Vashishta (force field) run on WZ InP, +1% biaxial strain in the (0001) plane finished: lowest optical phonon at the zone centre (negative if imaginary) = 79.83 cm⁻¹
rVV10 run on WMo₃O₁₂ (Pm), +0.75% uniaxial strain along [100] finished: longest distance from Mo to its first shell of neighbours = 2.196 Å, mean transverse strain = -0.229 %
RPBE run on CoNiIn₂ (P4/mmm), -2.4% biaxial strain in the (001) plane finished: volume = 15.8 Å³ per atom
mBJ run on Th₂N₂Te (I4/mmm) finished: hole mass (harmonic mean over directions) = 0.430 m_e
DFT (PBEsol) run on Ga4As3Sb (Amm2) (remark: doubtful) finished: shear modulus (Hill average) = 37.75 GPa, Young's modulus (Hill average) = 94.58 GPa, Poisson's ratio (Hill average) = 0.253, Vickers hardness (empirical estimate) = 5.700 GPa, longitudinal speed of sound in a polycrystal = 4.607 km/s, transverse speed of sound in a polycrystal = 2.650 km/s
DFT-LDA run on TaWMo₂Se₈ (Pmm2) finished: density of states within about 0.4 eV of the Fermi level = 0.249 states/eV per atom
DFT (PBE) run on Sc₂GaN₃ (C2/m), -3% uniaxial strain along [100], other dimensions held (remark: doubtful) finished: mean electron effective mass = 0.36 electron masses
DFT-LDA run on NbTa₂Si₆ (C222) finished: density of states within about 0.2 eV of the Fermi level = 0.376 states/eV per atom